According to revTPSS, orthorhombic CoYSi2 in Cmcm has a magnetic moment of 0.00 μ_B/atom.
At the r2SCAN level, tetragonal AlGaCo in I4/mmm shows a magnetic moment of 0.00 μ_B/atom.
At the r2SCAN level, orthorhombic Mn2BaGe4As3 in Amm2 (remark: the magnetic order is undecided) shows a magnetic moment of 0.06 μ_B/atom.
According to r2SCAN+rVV10, hexagonal AuKTe in P6_3/mmc has a magnetic moment of 0.00 μ_B/atom.
At the r2SCAN+rVV10 level, rhombohedral Co2La2S5 in R-3m shows a magnetic moment of 0.00 μ_B/atom.
At the r2SCAN level, monoclinic Pd2SrGe4 in C2/m shows a magnetic moment of 0.00 μ_B/atom.
At the r2SCAN level, orthorhombic FeMnB in Fddd (remark: the magnetic order is undecided) shows a magnetic moment of 1.65 μ_B/atom.
At the r2SCAN level, orthorhombic Cr5B in Cmcm shows a magnetic moment of 0.00 μ_B/atom.
At the r2SCAN+rVV10 level, tetragonal MgGeBi2 in P4/nmm shows a magnetic moment of 0.00 μ_B/atom.
At the r2SCAN level, orthorhombic CrFeMnCoN4 in Pmma shows a magnetic moment of 0.79 μ_B/atom.
According to r2SCAN+rVV10, tetragonal Cu2BiO3 in I4/mmm has a magnetic moment of 0.00 μ_B/atom.
At the r2SCAN level, orthorhombic AlCoB in Pmmn shows a magnetic moment of 0.00 μ_B/atom.